Task: estimate the HSE06 hybrid DFT result for Moᵢ in monoclinic hafnium oxide (charge +1, spin 1/2, about C1 symmetry, nucleus: O with 4 Hf at 2.14 to 2.36 Å, 2.82 Å from the atom with the most spin).
Answer: isotropic ¹⁷O hyperfine coupling a -25.8 MHz, axial ¹⁷O hyperfine coupling b (A∥ = a + 2b) -5.85 MHz, quadrupole coupling eQVzz/h of ¹⁷O 0.64 MHz, field-gradient asymmetry η 0.60, net spin on the atom (in its Voronoi cell) 0.049 electrons and net s spin on the atom (in its PAW sphere) 0.003 electrons

Q: What does DD-PBE0 on HSE06 geometries give for the Ge_Si-Fᵢ complex in alpha-quartz silica (charge 0, spin 1/2, about C1 symmetry, nucleus: O with 1 Si at 1.67 Å and 1 Ge at 1.97 Å, with the most spin) (remark: HSE06, which gave the structure, may spread the hole too far)?
A: The isotropic ¹⁷O hyperfine coupling a is -62.0 MHz, the axial ¹⁷O hyperfine coupling b (A∥ = a + 2b) is -126 MHz, the quadrupole coupling eQVzz/h of ¹⁷O is -12.0 MHz and the net spin on the atom (in its Voronoi cell) is 0.781 electrons.